Calculated properties

r²SCAN gives TaInPdO6 (P42nm) a bulk modulus K of 217 GPa. r²SCAN gives hexagonal InTbO3 (P63cm) an average Bader volume per Tb atom of 13.8 Å3, an average Bader volume per In atom of 13.5 Å3 and an average Bader volume per O atom of 14.4 Å3. r²SCAN predicts that RaSrZrSnO6 (F-43m) has a volume of 14 Å³ per atom. r²SCAN predicts that SnCu2Li (P63/mmc) has an average Bader volume per Li atom of 3.4 Å3, an average Bader volume per Cu atom of 16.2 Å3 and an average Bader volume per Sn atom of 24.1 Å3. r²SCAN gives LaCoRuGe2 (I-4m2) a formation energy of -0.6 eV per atom. r²SCAN gives FeZr2Si2 (C2/m) a bulk modulus K of 146 GPa. r²SCAN gives Au2IrY8 (C2/m) an average Bader volume per Y atom of 20.5 Å3, an average Bader volume per Ir atom of 46.2 Å3 and an average Bader volume per Au atom of 42.2 Å3. r²SCAN predicts that NbMn2Al5 (I4/mmm) has a volume-specific absorption cross-section σ_abs/V of a small sphere in H₂O (400–700 nm) of 13 μm²/μm³ and a volume-specific absorption cross-section σ_abs/V of a small sphere in H₂O (700–1350 nm) of 4.3 μm²/μm³. HSE predicts that cubic ZrMgF6 has a calculated E_gap of 9.2 eV. r²SCAN gives Pd9Ti2Sc (P4/mmm) a (ρλ)_max (worst transport axis) of 32.8 ×10⁻¹⁶ Ω m². r²SCAN gives GaCr4Nb (F-43m) a formation energy of 0.2 eV per atom. r²SCAN predicts that PtTiP (Pnma) has a Ti-site μ_spin magnitude (incl. SOC) of 0.57 Bohr magnetons.